Compound & Symmetry & Case & Method & Remark & Result \\
\hline
diamond-cubic Ge & Fd-3m & C on Ge's site next to interstitial F, at the measured lattice, charge +1, atom: C with 4 Ge at 2.03 to 2.11 Å, part of the defect & HSE06 ΔSCF on r2SCAN geometries & such values missed their lab check; one k-point can split like atoms by about 0.3 eV & ΔE_B(C 1s) relative to C_Ge (q = 0) 0.15 eV \\
aqueous cleavage of the Ge-N bond of Ge(OH)3-NHGeH3 (a cluster model of germanium oxynitride) by HCl & - & 3 extra explicit H2O, [preassociated etchant] = 1 M, associative mechanism & ωB97M-V/C-PCM//B3LYP-D4 & this method missed its lab check; the change with temperature is unreliable & log10 of the pseudo-first-order Eyring rate constant per bond in s⁻¹ at 80 °C and 1 mol/L preassociated etchant 6.5 \\
polar orthorhombic (Pca21) Hf₀.₅Zr₀.₅O₂ with Tb on 12.5% of the cation sites and compensating vacancies on 3.12% of the O sites & - & at zero stress, single quasirandom Hf₁₄Zr₁₄Tb₄O₆₂ supercell without domain walls, tensor axes: 1 long axis, 3 along P (P = 0 in fluorite) & r2SCAN+rVV10 & not checked against measurements & piezoelectric coefficient d31 2.3 pm/V; piezoelectric coefficient d32 -3.5 pm/V; piezoelectric coefficient d15 3.9 pm/V; piezoelectric coefficient d24 10.1 pm/V \\
interstitial H near the interface of SiO2 on Si(001) under 1.5% biaxial tension & - & 8.2 Å into the Si from interface 1, bonded to 2 Si at charge +1, bonded to 1 Si at charge -1 & HSE & one site in one model; a metastable level; this method missed its lab check & 0/-1 CTL referenced to the VBM of amorphous SiO₂ 4.17 eV; E_CBM(a-SiO₂) − ε(0/-1) 3.31 eV \\